Computed values

We ran PBEsol ΔSCF on HSE06 geometries on a Zr atom (bonded to 6 O at 2.04 to 2.26 Å; 2.3 Å from the defect's centre; 4.0 Å into the orthorhombic Hf0.5Zr0.5O2 from the interface) at an O vacancy (charge +2; 4.5 Å into the orthorhombic Hf0.5Zr0.5O2 from the interface) in a stack of layer of (100)-oriented o-Hf0.5Zr0.5O2 with an amorphous SiO2 underlayer (remark: atoms' shifts narrowly missed their lab check; one small model of the interface; the alloy is an ordered stand-in) and found that its core-level Zr 3d binding-energy shift (relative to the same atom without the defect) is 0.33 eV, its initial-state part of the Zr 3d shift (relative to the same atom without the defect) is 0.35 eV and its final-state (screening) part of the Zr 3d shift (relative to the same atom without the defect) is -0.02 eV.